We ran DFT-r2SCAN on ScMg2Hf (P4mm, #99) and found that its imaginary part of the dielectric constant due to interband transitions at 3 eV is 12 and its imaginary part of the dielectric constant due to interband transitions at 5 eV is 3.4.
We ran DFT-r2SCAN on Dy2SnS5 (Pbam, #55) and found that its main component V_zz of the EFG tensor at Sn is 3.19 ×10²¹ V/m² and its η_Q(Sn) is 0.64.
When C18H15ClO4 (P21, #4) is calculated with DFT-HSE06, the computed smallest direct gap is 3.80 eV and the computed band gap including spin-orbit coupling is 3.80 eV.
We ran r²SCAN+U on CsCrPuCl6 (C2, #5) and found that its number of electrons in occupied 5p states per Cs atom is 6.0, its mean energy of the filled cesium 5p states measured from the valence band edge is -8.05 eV, its number of electrons in occupied 3d states per Cr atom is 4.6, its mean energy of the filled chromium 3d states measured from the valence band edge is -1.82 eV, its number of electrons in occupied 6d states per Pu atom is 1.8 and its number of electrons in occupied 5f states per Pu atom is 5.2.